First-principles data

At the DFT (PBEsol) level, Ti5Mn4Cu (P4/mmm) shows a density of electronic states g(E) within roughly 0.2 eV on either side of the Fermi level of 0.981 states/eV per atom, a spin polarization around the Fermi energy of -20.61 % and a largest atomic spin magnetic moment of 0.776 μB.
At the optB86b-vdW level, the (001) face of NiSeS (P213, #198) (film 14.2 angstroms in thickness) shows a density of electronic states g(E) within roughly 0.2 eV on either side of the Fermi level of 0.721 states/eV per atom.
At the r²SCAN+D3(BJ) level, the (010) surface of CaPd2Sn (Pmmn) (10.2 Å film) shows a density of electronic states g(E) within roughly 0.2 eV on either side of the Fermi level of 0.420 states/eV per atom.
According to PBEsol+SOC, the (110) face of Ba2Cd (I4/mmm, #139) (film 14.8 angstroms in thickness) has a density of electronic states g(E) within roughly 0.2 eV on either side of the Fermi level of 1.143 states/eV per atom.